- hexagonal Ta2AlC(0001)/β-ZrMo2O8(001) stack: r2SCAN+rVV10 (remark: this method failed a lab check: work of separation) separation work 3.32 J m-2
- C2/m AlNbO4(20-1) on P3121 Te(10-10): r2SCAN+rVV10 separation work 0.26 J m-2, shortest nearest-neighbour distance across the interface 3.11 Å, interface dipole barrier 0.53 eV
- orthorhombic LaFeO3(100)/fluorite ThO2(110) stack: r2SCAN+rVV10 separation work 1.58 J m-2, shortest nearest-neighbour distance across the interface 2.34 Å, interface dipole barrier 1.58 eV
- Fm-3m MgO(100) on R-3m KPrTe2(10-14): r2SCAN+rVV10 separation work 0.41 J m-2, shortest nearest-neighbour distance across the interface 2.45 Å, interface dipole barrier -0.71 eV